formula	space group	theory	remark	formation energy [eV/atom]	lab value
VNbO4	Cmmm, no. 65	r²SCAN	doubtful: it includes the strain energy of another functional's geometry	-2.81	-
WSeTe	P-6m2, no. 187	PBE+D3(BJ)	-	-0.28	-
WReS3Te	P3m1, no. 156	SCAN	doubtful: it includes the strain energy of another functional's geometry	-0.31	-
alpha-quartz SiO2	-	vdW-DF-C09	-	-2.77	formation enthalpy = -910.94 kJ/mol (alpha, 298 K)
AlCl3	Pm-3m, no. 221	PBE	-	-1.25	AlCl3 (C2/m): formation enthalpy = -704.2 kJ/mol (298.15 K)
SrYGaO4	I4mm, no. 107	PBEsol	-	-2.81	-
Ba2AlTaO6	P4/mmm, no. 123	r²SCAN	doubtful: it includes the strain energy of another functional's geometry	-3.28	-
Sr2BiTaO6	Pmm2	r²SCAN+rVV10	-	-2.69	-
Y2CdP2Br2	R3m, no. 160	r²SCAN	-	-1.38	-
HfZrO4	Pmmn	LDA	doubtful: it includes the strain energy of another functional's geometry	-3.90	-
CsMoMn3O9	P-6c2, no. 188	PBE+U	-	-1.77	-
CdMnSeTe	R-3m, no. 166	PBE	doubtful: it relaxed to a cell whose proportions differ from the given one's by over 8%	-0.41	-
AgCl	P63/mmc	r²SCAN	-	-0.61	AgCl (NaCl type, Fm-3m): formation enthalpy = -30.36 kcal/mol, or -0.6583 eV/atom (298 K)
HfSiCSn	P3m1, no. 156	vdW-DF-C09	doubtful: it includes the strain energy of another functional's geometry	0.36	-
LiCo6P4	P-6m2, no. 187	r²SCAN	-	-0.58	-
Ni3Au3Sn2	Pmm2, no. 25	LDA	doubtful: it includes the strain energy of another functional's geometry	-0.02	-
InGa2Sb2As	Cm, no. 8	r²SCAN+D3(BJ)	doubtful: it includes the strain energy of another functional's geometry	-0.24	-
ordered Zr0.25Ti0.75O2	C222, no. 21	PBE	-	-3.15	-
In2Al3BN6	Cm	PBE	-	-0.54	-
Ta3SiGe4	P-43m, no. 215	MACE-MPA-0 (machine-learned potential)	-	0.87	-
HfZrTiO6	P3m1	PBEsol	doubtful: it includes the strain energy of another functional's geometry	-3.40	-
CrCoCl3Br3	R3, no. 146	LDA	doubtful: it includes the strain energy of another functional's geometry	-0.95	-
HfNb2Si3	Cmmm	PBEsol	-	-0.44	-
ordered Hg0.5Mg0.5S	P3m1, no. 156	SevenNet-l3i5+D3(BJ) (machine-learned potential)	-	-0.83	-